Y$_6$Ge$_2$AsSe$_3$ (space group No. 12) by r²SCAN+rVV10 -> Y 4d electron count per atom (filled states) 2.0, Ge 4s electron count per atom (filled states) 1.3, centroid of the occupied Ge 4s PDOS (E$_F$ = 0) -8.26 eV, Ge 4p electron count per atom (filled states) 3.3, centroid of the occupied Ge 4p PDOS (E$_F$ = 0) -1.77 eV, As 4s electron count per atom (filled states) 1.5
Tb$_2$ReB$_6$ (space group No. 55) by DFT (r2SCAN) -> interband contribution to ε$_2$ at 3 eV 14, interband contribution to ε$_2$ at 5 eV 10
V$_2$W$_3$Mo (space group No. 12) by DFT (r2SCAN) -> interband contribution to ε$_2$ at 0.5 eV 66, interband contribution to ε$_2$ at 0.75 eV 41, interband contribution to ε$_2$ at 1 eV 36, interband contribution to ε$_2$ at 1.25 eV 36, interband contribution to ε$_2$ at 1.5 eV 32, interband contribution to ε$_2$ at 2 eV 25
Sr$_2$La$_2$MgMnO$_8$ (space group No. 12) by hybrid DFT (HSE06) -> calculated E$_g$ 2.45 eV
Zr$_8$ZnC$_4$ (space group No. 87) by DFT (r2SCAN) -> optical absorption per unit volume of a small spherical particle in water between 400 and 700 nm 16 μm²/μm³, optical absorption per unit volume of a small spherical particle in water between 700 and 1350 nm 7.0 μm²/μm³
CuCrZrSe$_4$ (space group No. 74) by DFT (r2SCAN) -> unsigned quadrupole coupling constant (QCC) of Cr 4.01 MHz, Cr NQR frequency ν$_{NQR}$ (highest line) 2.15 MHz, EFG V$_{zz}$ (Zr) 1.74 ×10²¹ V/m², η$_Q$(Zr) 0.83, unsigned quadrupole coupling constant (QCC) of Zr 7.39 MHz, Zr NQR frequency ν$_{NQR}$ (highest line) 2.01 MHz
ZrFe$_5$ (space group No. 191) by DFT (r2SCAN) -> L* value 80, CIELAB a* (+ red, − green) 2, b* value 4, chroma C* 5
K4SnO4 (space group P-1) by DFT (r2SCAN) -> C$_{45}$ -1.9 GPa, C$_{46}$ 1.1 GPa, C$_{56}$ -0.3 GPa